Calculated properties

With r2SCAN ΔSCF on r2SCAN+rVV10 geometries, we obtain for a surface Cu atom (bonded to 9 Cu, and to 2 C of the adsorbate; 0.2 Å above the adsorbate-free surface's top heavy atom) beside intact adsorbed C2H4 on pristine copper (111) substrate (coverage 1.14 per nm²) a BE(Cu 2p3/2) relative to the Fermi edge with single-line experimental calibration of 933.02 eV, a binding energy offset of the copper 2p3/2 photoemission peak from the substrate's own peak of 0.21 eV, a Cu 2p3/2 CLS in the initial-state approximation, relative to the substrate peak of 0.33 eV and a final-state component of the Cu 2p3/2 CLS (referenced to the substrate line) of -0.12 eV.